{"compound": "MgAg2SiTe4", "space_group": "Ama2", "method": "SevenNet-0 (machine-learned potential)", "remark": "doubtful: it relaxed to a cell whose proportions differ from the given one's by over 8%", "B_0 [GPa]": 38}